| Crystal | Symmetry | Functional | Remark | Alloy formation enthalpy from the Fm-3m parent compounds InTe and InN [meV per atom] |
|---|---|---|---|---|
| In4Te3N | Pm-3m | DFT (LDA) | doubtful: it includes the strain energy of another functional's geometry | 498.1 |